[HSE06 hybrid DFT] rutile titanium dioxide, nearest-neighbor H_{i}–H_{i} pair, charge +1, spin 1/2, about C1 symmetry, nucleus: H with 1 O at 0.98 Å, part of the defect, 6.18 Å from the atom with the most spin (remark: this charge is never the stable one): ¹H isotropic hyperfine coupling constant = 0.00 MHz, axial component b of the ¹H hyperfine tensor (with A∥ = a + 2b) = 0.29 MHz, net spin within the atom's Voronoi cell = 0.000 electrons
[DD-PBE0 on HSE06 geometries] monoclinic HfO2 in P21/c, Mg on Hf's site next to interstitial H, charge 0, spin 1/2, about C1 symmetry, nucleus: H with 1 O at 0.99 Å, 1 Mg at 2.09 Å and 1 Hf at 2.48 Å, part of the defect, 2.93 Å from the atom with the most spin (remark: this charge is never the stable one): ¹H isotropic hyperfine coupling constant = -0.46 MHz, axial component b of the ¹H hyperfine tensor (with A∥ = a + 2b) = 2.38 MHz, net spin within the atom's Voronoi cell = 0.000 electrons
[PBEsol on HSE06 geometries] Si2N2O in Cmc21, interstitial H next to interstitial H, charge +1, spin 1/2, about C1 symmetry, nucleus: H with 1 H at 1.52 Å, part of the defect and with the most spin (remark: this charge is never the stable one): ¹H isotropic hyperfine coupling constant = 1233 MHz, axial component b of the ¹H hyperfine tensor (with A∥ = a + 2b) = 4.08 MHz, net spin within the atom's Voronoi cell = 0.702 electrons
[r2SCAN on HSE06 geometries] monoclinic zirconia, nearest-neighbor H_{i}–H_{i} pair, charge -1, spin 1/2, about C1 symmetry, nucleus: H with 2 Zr at 1.92 to 2.07 Å and 2 O at 2.17 Å, part of the defect, 3.63 Å from the atom with the most spin (remark: this charge is never the stable one): ¹H isotropic hyperfine coupling constant = -1.38 MHz, axial component b of the ¹H hyperfine tensor (with A∥ = a + 2b) = 0.89 MHz, net spin within the atom's Voronoi cell = 0.003 electrons
[r2SCAN on HSE06 geometries] InGaZnO4 in P2/m, vacancy of Zn next to interstitial H, Ga and Zn ordered in rows, charge 0, spin 1/2, about C1 symmetry, nucleus: H with 1 O at 0.98 Å, part of the defect, 2.29 Å from the atom with the most spin (remark: this charge is never the stable one): ¹H isotropic hyperfine coupling constant = 0.25 MHz, axial component b of the ¹H hyperfine tensor (with A∥ = a + 2b) = 4.50 MHz, net spin within the atom's Voronoi cell = -0.002 electrons
[DD-PBE0 on HSE06 geometries] diamond cubic silicon in Fd-3m, nearest-neighbor Fe_{i}–H_{i} pair, charge 0, spin 3/2, about Cs symmetry, nucleus: H with 1 Si at 1.58 Å, part of the defect, 3.47 Å from the atom with the most spin: ¹H isotropic hyperfine coupling constant = 9.40 MHz, axial component b of the ¹H hyperfine tensor (with A∥ = a + 2b) = 1.50 MHz, net spin within the atom's Voronoi cell = 0.022 electrons
[DD-PBE0 on HSE06 geometries] antiferrodistortive strontium titanate, nearest-neighbor v_{Sr}–H_{i} pair, charge 0, spin 1/2, about C1 symmetry, nucleus: H with 1 O at 0.97 Å, part of the defect, 3.6 Å from the atom with the most spin (remark: this charge is never the stable one; some of the distortion may be the host's own): ¹H isotropic hyperfine coupling constant = 0.00 MHz, axial component b of the ¹H hyperfine tensor (with A∥ = a + 2b) = 1.38 MHz, net spin within the atom's Voronoi cell = 0.000 electrons
[r2SCAN on HSE06 geometries] 3C-SiC in F-43m, vacancy of Si next to interstitial H, 3C polytype, charge 0, spin 3/2, about C3v symmetry, nucleus: H with 1 C at 1.10 Å, part of the defect, 2.54 Å from the atom with the most spin (remark: a state with opposed spins is lower; not HSE06's ground state): ¹H isotropic hyperfine coupling constant = 5.86 MHz, axial component b of the ¹H hyperfine tensor (with A∥ = a + 2b) = 2.90 MHz, net spin within the atom's Voronoi cell = 0.089 electrons